Simulation summary

formula  space group  case  method  remark  result
cubic CrGa₄  No. 229  -  PET-OMat-S (machine-learned potential)  -  volume 18.2 A^3/atom
monoclinic TiSiC₂  No. 8  biaxially strained by +2.4% in the (001) plane  B3LYP+D3(BJ)  -  calculated band-gap energy 2.11 eV
orthorhombic TiPtSiGe  No. 26  biaxially strained by +1.5% in the (001) plane  r²SCAN  -  volume 16.3 A^3/atom
tetragonal AlScGaN₃  No. 107  -  GGA-PBEsol  doubtful  CBM effective mass 0.24 m_0